First-principles data

| Formula | Space group | System | Functional | Remark | Result |
|---|---|---|---|---|---|
| B2BaO6Sc | R-3 | - | SevenNet-0 (machine-learned potential) | - | shear modulus (Hill average) 25.05 GPa; Young's modulus (Hill average) 67.03 GPa; elastic constant C11 141.9 GPa; elastic constant C12 61.81 GPa; elastic constant C13 48.05 GPa; elastic constant C33 69.74 GPa |
| ClF6Rb | R-3m | - | DFT-PBEsol | - | shear modulus (Hill average) 6.40 GPa; Young's modulus (Hill average) 16.71 GPa; elastic constant C11 24.67 GPa; elastic constant C12 10.11 GPa; elastic constant C13 7.75 GPa |
| CrFe3S6 | R-3 | - | MACE-MPA-0 (machine-learned potential) | - | shear modulus (Hill average) 32.22 GPa; Young's modulus (Hill average) 77.74 GPa; elastic constant C11 108.9 GPa; elastic constant C12 39.84 GPa; elastic constant C13 18.70 GPa; elastic constant C33 55.17 GPa |
| GeSb2Se6Si | R-3 | R-3 order with 100% unlike pairs | MACE-MPA-0+D3(BJ) (machine-learned potential) | - | shear modulus (Hill average) 9.95 GPa; Young's modulus (Hill average) 25.65 GPa; highest zone-centre vibration of the computed cell 385.9 cm⁻¹; energy relative to the R3 order -0.385 meV/atom; Poisson's ratio (Hill average) 0.290 |
| NbTa2V4W2 | C2/m | - | PET-OMAD-S (machine-learned potential) | - | shear modulus (Hill average) 41.94 GPa; Young's modulus (Hill average) 117.2 GPa; Poisson's ratio (Hill average) 0.398; longitudinal speed of sound in a polycrystal 4.446 km/s; transverse speed of sound in a polycrystal 1.833 km/s; elastic Debye temperature 249.4 K |
| Ba2IrO4 | P2/m | - | SevenNet-0 (machine-learned potential) | - | shear modulus (Hill average) 25.47 GPa; Young's modulus (Hill average) 67.89 GPa; Poisson's ratio (Hill average) 0.333; longitudinal speed of sound in a polycrystal 4.008 km/s; transverse speed of sound in a polycrystal 2.007 km/s; elastic Debye temperature 247.3 K |
| AlGa4NP4 | R3m | - | PET-OMAD-S (machine-learned potential) | - | shear modulus (Hill average) 45.45 GPa; Young's modulus (Hill average) 116.9 GPa; elastic constant C11 151.5 GPa; elastic constant C12 63.09 GPa; elastic constant C13 49.46 GPa; elastic constant C33 191.6 GPa |
| SeSnSr3 | Pm-3m | - | DFT-PBEsol | - | shear modulus (Hill average) 19.50 GPa; Young's modulus (Hill average) 48.24 GPa; elastic constant C11 82.95 GPa; elastic constant C12 4.42 GPa; elastic constant C44 11.70 GPa; Poisson's ratio (Hill average) 0.237 |
| GaSiZr6 | P-6m2 | - | PET-OMAD-S (machine-learned potential) | - | shear modulus (Hill average) 24.69 GPa; Young's modulus (Hill average) 68.83 GPa; elastic constant C11 134.4 GPa; elastic constant C12 119.2 GPa; elastic constant C13 69.71 GPa; elastic constant C33 184.5 GPa |
| LaPbPd6 | P4/mmm | - | MACE-MPA-0 (machine-learned potential) | - | shear modulus (Hill average) 41.53 GPa; Young's modulus (Hill average) 111.5 GPa; elastic constant C11 165.6 GPa; elastic constant C12 92.60 GPa; elastic constant C13 96.65 GPa; elastic constant C33 157.7 GPa |
| Pt2SSe5Zr | Cm | - | PET-OMAD-S+D3(BJ) (machine-learned potential) | doubtful: it relaxed to a cell whose proportions differ from the given one's by over 8% | shear modulus (Hill average) 26.83 GPa; Young's modulus (Hill average) 69.08 GPa; Poisson's ratio (Hill average) 0.288 |
| Mg2NSc | R-3m | on the lattice of Mg2InN | DFT-HSE06 | - | shear modulus (Hill average) 34.13 GPa; Young's modulus (Hill average) 88.64 GPa; elastic constant C11 169.5 GPa; elastic constant C12 43.17 GPa; elastic constant C13 32.50 GPa; elastic constant C33 117.5 GPa |